DFT-PBEsol run on CdSb2(0001) in P-3m1, 16.4 Å thin film finished: density of electronic states g(E) within roughly 0.2 eV on either side of the Fermi level = 0.518 states/eV per atom
DFT-HSE06 run on Ge3Se2Te(010) in P21/m, 10.1 Å thin film finished: electron affinity = 4.2 eV
optB88-vdW+U run on CaNi2RuO6 in R3, neutral nickel-site vacancy (VNi) (site 2 of 2), 40-atom host supercell (remark: doubtful) finished: density of electronic states g(E) within roughly 0.4 eV on either side of the Fermi level = 0.621 states/eV per atom, spin polarization P close to the Fermi level = -9.78 %, net spin magnetic moment per cell = 6.823 μ_B, largest on-site spin moment = 1.620 μ_B
optB88-vdW run on Mg2RuGa(10-10) in P63/mmc, 14.9 Å thin film (remark: doubtful: it includes the strain energy of another functional's geometry) finished: surface energy = 1.6 J/m^2
B3LYP run on CuFeBr2I2 in P1, selenium at the iodine position (SeI) (site 1 of 2), 1/8 substitution finished: theoretical maximum bandgap in the neighbourhood of the Fermi energy = 1.621 eV, theoretical HOMO-LUMO energy gap ΔE_HL = 1.621 eV, net spin magnetic moment per cell = 1 μ_B, largest on-site spin moment = 3.822 μ_B
DFT-r2SCAN run on Pd2B(110) in Pnnm, 3.5 Å thin film (remark: doubtful) finished: E_vac − E_F = 4.5 eV
r2SCAN+rVV10 run on Ni3PtSi4Ge4 in I4/mmm (remark: doubtful: it includes the strain energy of another functional's geometry) finished: enthalpy of mixing ΔH_mix from the P4/mmm end members NiSiGe and PtSiGe = 8.606 meV atom⁻¹
PBEsol+D3(BJ) run on In2Ga5P3Sb4 in R3m (remark: doubtful: it includes the strain energy of another functional's geometry) finished: formation energy from the elements = -0.1 eV/atom
r2SCAN+SOC run on Y6Si2SbTe3 in P-1, neutral silicon-site vacancy (VSi), vs. pure elements, 36 atoms/cell (remark: doubtful: it includes the strain energy of another functional's geometry) finished: E_f = 2.8 eV
DFT-r2SCAN run on Nb8V in I4/mmm, tungsten at the niobium position (W_Nb) (14-fold site), with 4.17% tungsten finished: density of electronic states g(E) within roughly 0.4 eV on either side of the Fermi level = 1.343 states/eV per atom
DFT-r2SCAN run on ZrNb3C2N2 in P4/mmm finished: atomic volume = 11 A^3/atom
DFT-r2SCAN run on AgAlSSe in Cc finished: conduction-band effective mass = 0.20 m₀
DFT (LDA) run on MgC5P2H16O9Cl2 in P-1, neutral carbon-site vacancy (VC) (site 4 of 5), vs. pure elements, 70 atoms/cell (remark: doubtful: it includes the strain energy of another functional's geometry) finished: E_f = -0.4 eV
PBEsol+SOC run on copper(II) niobate(100) in P-1, 3.6 Å thin film (remark: not the ground state; doubtful: it includes the strain energy of another functional's geometry) finished: surface energy = 0.6 J/m^2
DFT-r2SCAN run on BaBOF3 in P21/c, nickel at the boron position (NiB), 1/8 substitution (remark: doubtful: the cell isn't fully relaxed) finished: theoretical maximum bandgap in the neighbourhood of the Fermi energy = 4.520 eV, theoretical HOMO-LUMO energy gap ΔE_HL = 1.774 eV
DFT-HSE06 run on ordered Tl2CSe0.5S2.5 in C2 (remark: doubtful: it includes the strain energy of another functional's geometry) finished: enthalpy of mixing ΔH_mix from the C2/c end members Tl2CS3 and Tl2CSe3 = -2.550 meV atom⁻¹